Task: estimate the LDA result for trigonal CdSb2 in P-3m1 (remark: doubtful: it includes the strain energy of another functional's geometry).
Answer: E − E(I4122) 30.46 meV/atom